Task: estimate the r²SCAN+rVV10 result for the band of the scissor of NH2 bonded to Hf and Si (mixed with the scissor of NH2 bonded to Hf; 3 modes per cell) at the reacting site before the step N-HfCl(NH2)2* + NH3 → N-Hf(NH2)3* + HCl (earlier: HfCl4 binds at N-H and loses Cl as HCl, then NH3 replaces the grafted group's Cl with NH2, releasing HCl (twice)) on β-Si₃N₄(0001) (NH₂: 6.0 nm⁻², NH: 6.0 nm⁻²) (lateral cell size 1.5 nm²) (remark: such values missed their lab check in r2SCAN+rVV10).
Answer: intensity-weighted centroid of the harmonic frequencies 1574 cm^-1 and harmonic wavenumber ν̃ of the deuterated analogue (D instead of H) 1167 cm^-1

Q: What does r²SCAN+rVV10 give for the band of the antisymmetric C-H stretch of CH2 bonded to C and N (2 modes per cell) at the reacting site after the step O-SiMe3* + SiH2(NEt2)2 → O-SiH2(NEt2)* + SiMe3(NEt2) (earlier: SiMe3(NMe2) binds at O-H and loses NMe2 as HNMe2) on (101)-oriented alpha-cristobalite SiO₂ with 4.9 Q3 Si-OH surface sites per nm² (lateral cell size 1.6 nm²) (remark: such values missed their lab check in r2SCAN+rVV10; the product may have lower forms)?
A: The intensity-weighted centroid of the harmonic frequencies is 3065 cm^-1, the band position with Morse anharmonic correction is 2937 cm^-1 and the harmonic wavenumber ν̃ of the deuterated analogue (D instead of H) is 2270 cm^-1.

Q: What does GGA-PBEsol give for the band of the symmetric Mo-F stretch of F bonded to Mo (one mode per cell) at the reacting site after the step O-MoF5* + H2O → O-MoF4(OH)* + HF (earlier: MoF6 binds at O-H and loses F as HF) on hydroxylated α-Al₂O₃(0001) with a bridging OH density of 15.3 nm⁻² (lateral cell size 1.4 nm²) (remark: such values missed their lab check in r2SCAN+rVV10; the product may have lower forms; less sure, as it couples to atoms that were held)?
A: The harmonic wavenumber is 628 cm^-1.

Task: estimate the GGA-PBEsol result for the band of the rock of CH3 bonded to C (mixed with the C-C stretch of CH3 bonded to C; rock of CH3 bonded to N; the lower in wavenumber of 2 such; 3 modes per cell) at the reacting site after the step Si-H* + Hf(NEtMe)4 → Si-Hf(NEtMe)3* + HNEtMe on hydrogen-terminated silicon (100)-(2×1) with one hydrogen atom at each end of every dimer (lateral cell size 1.2 nm²) (remark: the product may have lower forms).
Answer: intensity-weighted centroid of the harmonic frequencies 1046 cm^-1

Q: What does rev-vdW-DF2 give for the band of the C-C stretch of CH2 bonded to C and Si (mixed with the C-C stretch of CH3 bonded to C; rock of CH3 bonded to C; the lower in wavenumber of 2 such; one mode per cell) at the reacting site after the step O-H* + Si(nPr)Cl3 → O-Si(nPr)Cl2* + HCl on hydroxylated monoclinic HfO2(-111), with 2.3 terminal OH and 2.3 bridging OH per nm² (1.3 nm² cell) (remark: such values missed their lab check in r2SCAN+rVV10; the product may have lower forms)?
A: The harmonic wavenumber is 888 cm^-1.

Q: What does r²SCAN+rVV10 give for the band of the bend of OH bonded to Al and In (the higher in wavenumber of 2 such; one mode per cell) at the reacting site before the step O-AlCl2* + H2O → O-AlCl(OH)* + HCl (earlier: AlCl3 monomer binds at O-H and loses Cl as HCl) on amorphous InGaZnO₄ with 6.9 OH/nm² (lateral cell size 1.2 nm²) (remark: such values missed their lab check in r2SCAN+rVV10; one small patch, and a learned potential made the glass)?
A: The harmonic wavenumber is 1212 cm^-1 and the harmonic wavenumber ν̃ of the deuterated analogue (D instead of H) is 878 cm^-1.